When a Si vacancy (charge +1; spin moment 1 μB; 0.6 Å into the Si from the interface; nearest its centre are O at 1.8 Å, Si at 1.8 Å and O at 1.8 Å) in a stack of SiO$_{2}$ film on the Si(001) substrate in model 3 is calculated with PBEsol on HSE06 geometries (remark: atoms' shifts narrowly missed their lab check; one small model of the interface; includes a wider rearrangement of the stack; atoms move off their sites; not converged with the cell's size), the initial-state Si 2p binding-energy shift caused by the defect (one atom 3.1 Å from the defect's centre, the higher in value of 2 sorts there) is 0.47 eV, the initial-state O 1s binding-energy shift caused by the defect (one atom 3.4 Å from the defect's centre) is 0.39 eV, the initial-state O 1s binding-energy shift caused by the defect (one atom 3.6 Å from the defect's centre) is 0.34 eV, the initial-state O 1s binding-energy shift caused by the defect (one atom 3.7 Å from the defect's centre) is 0.35 eV, the initial-state Si 2p binding-energy shift caused by the defect (one atom 3.7 Å from the defect's centre, the lower in value of 2 sorts there) is 0.20 eV and the initial-state Si 2p binding-energy shift caused by the defect (one atom 3.7 Å from the defect's centre, the higher in value of 2 sorts there) is 0.26 eV.